Calculated properties

compound, symmetry, case, functional, remark, result
SiC (silicon carbide), P6_3mc, "Ta on Si's site at the C core of the basal 90° Shockley partial, 4H polytype, Burgers vector 1/3⟨1-100⟩, line along ⟨11-20⟩, glide plane (0001), core structure: glide set, with the double-period reconstruction, one defect per 12.3 Å of line", dielectric-dependent r²SCAN hybrid on r²SCAN geometries, the same calculation in r2SCAN missed its lab check in Si, "binding energy to the dislocation (positive if they attract, Fermi level at mid-gap, charge -1 at the core and +1 in the bulk) 1.17 eV"
Si (silicon), Fd-3m, "Ir on Si's site at the 90° Shockley partial, Burgers vector 1/6⟨112⟩, line along ⟨110⟩, glide plane (111), core structure: glide set, with the single-period reconstruction, one defect per 15.4 Å of line", HSE06 on r²SCAN geometries, the same calculation in r2SCAN missed its lab check, "binding energy to the dislocation (positive if they attract, Fermi level 0.1 eV above the valence band) 0.54 eV; binding energy to the dislocation (positive if they attract, Fermi level 0.98 eV above the valence band) 1.60 eV"